Calculated properties

When a (0001) film of FeCo2 intermetallic (around 12 Å thick, {111} surface in the parent cubic setting, substitutional Pd on the outermost Co sites) is calculated with DFT (PBEsol), the magnetic moment is 1.51 Bohr magnetons per atom.
We ran DFT (PBEsol) on the (110) face of MnAl intermetallic (space group No. 123) (7.7 Å thick) and found that its magnetic moment is 1.20 Bohr magnetons per atom.
When the (110) face of MnCoPd2 intermetallic (space group No. 47) (8.9 Å thick) is calculated with DFT (PBE), the magnetic moment is 1.65 Bohr magnetons per atom.
We ran optB88-vdW on titanium bismuth aluminum oxide (TiBiAl2O6) (space group No. 146) and found that its magnetic moment is 0.10 Bohr magnetons per atom.
When the (10-10) face of rubidium iron molybdenum oxide (RbFeMo2O8) (space group No. 164) (4.9 Å thick) is calculated with DFT (LDA), the magnetic moment is 0.21 Bohr magnetons per atom.
When Co4Ag3Pd intermetallic (space group No. 166) is calculated with WC, the magnetic moment is 0.91 Bohr magnetons per atom.
When the (110) face of Ni (space group No. 225) (14.7 Å thick) is calculated with DFT (LDA) (remark: doubtful), the magnetic moment is 0.63 Bohr magnetons per atom.
When the (110) surface of Fe2RhCo (space group Fm-3m) (6.1 Å film) is calculated with DFT (PBEsol), the magnetic moment is 2.15 Bohr magnetons per atom.
When the (11-20) face of sodium samarium sulfide (NaSmS2) (space group No. 166) (4.0 Å thick) is calculated with DFT (LDA), the magnetic moment is 1.25 Bohr magnetons per atom.
We ran DFT (LDA) on Co3Al2Fe intermetallic (space group No. 164) and found that its magnetic moment is 0.84 Bohr magnetons per atom.
We ran hybrid DFT (HSE06) on TiCrCN (space group No. 160) (remark: not the ground state) and found that its magnetic moment is 0.68 Bohr magnetons per atom.
When the (111) face of fcc Co (10.0 Å thick) is calculated with DFT (PBE), the magnetic moment is 1.67 Bohr magnetons per atom.
We ran optB88-vdW on MnPS3 (space group No. 12) (remark: not the ground state) and found that its magnetic moment is 0.99 Bohr magnetons per atom.
When a sheet of FeNiI2Br2 is calculated with hybrid DFT (HSE06), the magnetic moment is 1.00 Bohr magnetons per atom.
When IrNi2Au intermetallic (space group No. 47) is calculated with DFT (LDA), the magnetic moment is 0.00 Bohr magnetons per atom.
We ran DFT (PBEsol) on the (100) face of CoFe intermetallic (space group No. 65) (7.0 Å thick) and found that its magnetic moment is 2.27 Bohr magnetons per atom.